DFT results

Calculations on LaCoAl (space group C2/m) with r2SCAN meta-GGA yield a ⟨d_NN⟩ (Co site, 7-fold coordination) of 2.570 Å.